Calculated properties

According to r2SCAN+rVV10, the reaction SnH4(g) → SnH3* + H* (dissociative adsorption) at neighbouring atoms of two dimers in one row (bare Si and bare Si) on clean Si(001)-(2×1) surface (periodic surface cell, 2.36 nm²) (remark: a state with two lone dangling bonds may have a lower, spin-polarized form) has a ZPE correction to the reaction energy, separated reactants → product of 0.07 eV.

According to r2SCAN+rVV10, the reaction BH2* → BH* + H* (decomposition of an adsorbed fragment; the group's H moves to a surface Si atom that is three or more bonds from its site, and its B atom bonds to a surface Si atom that is two bonds from its site) at the two atoms of one dimer (Si-BH2 and Si-H) on otherwise clean Si(001)-2×1 with one Ge atom occupying the closest equivalent top site that is not bonded to the site (periodic surface cell, 2.36 nm²) (remark: a bare dimer is flat rather than buckled in some state; the surface rearranged as it relaxed) has a zero-point energy correction to the reaction energy of 0.01 eV.

According to r2SCAN+rVV10, the reaction SiCl2(g) → SiCl2* (addition to dangling bonds; one Si atom bonds to the bare site) at a bare C atom on otherwise H-covered 4H-SiC(000-1) (a neighbouring C bears H, 0.98 nm² cell) has a ZPE correction to the reaction energy, separated reactants → product of 0.06 eV.

According to r2SCAN+rVV10, the reaction N-H* + N-AlMeCl* → (N)2AlCl* + CH4 (later ligand exchange; following N-H* + AlMe2Cl → N-AlMeCl* + CH4; the grafted Al is bonded to one N and one NH2 of the surface) on AlN(10-10), with one NH2 on each top Al and one H on each top N (0.93 nm² cell) (remark: may be largely strain) has a zero-point vibrational energy (ZPVE) correction to the reaction energy for forming the separated products of -0.06 eV.